First-principles data

Crystal  Case  Theory  Remark  ¹⁷O NMR quadrupolar coupling parameter C_Q [MHz]  Quadrupolar asymmetry
amorphous indium gallium oxide with an atomic In:Ga ratio of 1:1  O atom (bonded to 1 In and 2 Ga; to 2 In and 2 Ga without the defect; 2.54 Å from the defect) at an O vacancy holding two H (charge 0; as two H on metals; the missing O was bonded to 3 In and 1 Ga; nearest metals In at 1.9 Å, In at 2.1 Å, Ga at 2.4 Å, In at 2.5 Å and In at 3.9 Å)  r²SCAN  such values missed their lab check; a learned potential made the glass  -4.06  0.73